First-principles data

## trigonal C2 P2 Ti3 V1(112̄0) slab (P3m1), 7.8 Å film
HSE06 results
remark: doubtful: it includes the strain energy of another functional's geometry
surface energy σ: 2.51 J m⁻²

## tetragonal Al1 Cu2(001) slab (I4₁/amd), 11.1 Å film
EAM (force field) results
surface energy σ: 1.37 J m⁻²

## rhombohedral Cd3 Mg2 S3 Te2(112̄0) slab (R3m), 4.3 Å film
SevenNet-l3i5 (machine-learned potential) results
surface energy σ: 0.22 J m⁻²

## orthorhombic rhodium(III) oxide(010) slab (Pbcn), 7.7 Å film
r2SCAN results
surface energy σ: 2.05 J m⁻²

## BeZn4Se3Te2 (Imm2), (100) surface, 6.1 Å film
r²SCAN+SOC results
remark: doubtful: it includes the strain energy of another functional's geometry
surface energy σ: 0.39 J m⁻²

## monoclinic strontium pyrophosphate(110) slab (C2/m), 17.0 Å film
r²SCAN+D3(BJ)-ATM results
surface energy σ: 0.64 J m⁻²

## hexagonal Ag2 Ti1(101̄1) slab (P6/mmm), 6.7 Å film
PET-OMAD-S (machine-learned potential) results
surface energy σ: 1.41 J m⁻²

## trigonal Cu1 Te2 Zn1(112̄0) slab (P3m1), 6.2 Å film
r2SCAN results
surface energy σ: 0.40 J m⁻²

## rhombohedral S3 Sn1 Sr1(112̄0) slab (R3̄), 10.2 Å film
MACE-MPA-0+D3(BJ) (machine-learned potential) results
surface energy σ: 0.50 J m⁻²

## monoclinic Bi1 La3 N1 P1(010) slab (P2₁/m), 8.6 Å film
WC results
remark: doubtful: it includes the strain energy of another functional's geometry
surface energy σ: 0.99 J m⁻²

## ScNbP (Pnma), (110) surface, 9.4 Å film
PET-OMat-S (machine-learned potential) results
surface energy σ: 1.81 J m⁻²

## hexagonal Ga3 Rh1 Sc2(101̄0) slab (P6₃/mmc), 4.5 Å film
PBEsol results
surface energy σ: 1.43 J m⁻²

## kotulskite (PdTe) (P63/mmc), (10-10) surface, 10.8 Å film
PET-MAD-S 1.6 (machine-learned potential) results
surface energy σ: 0.42 J m⁻²

## In5PAs4 (Imm2), (100) surface, 4.3 Å film
r2SCAN results
surface energy σ: 0.49 J m⁻²

## monoclinic Mg1 O6 Si2 Zn1(001) slab (C2/c), 9.9 Å film
HSE06 results
surface energy σ: 1.25 J m⁻²

## monoclinic chromium diphosphide(100) slab (C2/m), 14.1 Å film
PBEsol results
surface energy σ: 1.74 J m⁻²